amorphous SiO2 with one OH group per six Si atoms (Si36O75H6 model), reaction Si-O + CH3OH → Si-OCH3 + H-O of one molecule with one Si-O bond, for one representative 1.64 Å Si–O bond, attacked Si coordinated by 4 O, leaving O by 2 Si, Si–O–Si angle 132° / r2SCAN+rVV10 (remark: the glass is a bond-switching model; leaves out any barrier to the bond's final parting) / calculated Γ-point band gap of the cell at the transition state: 5.42 eV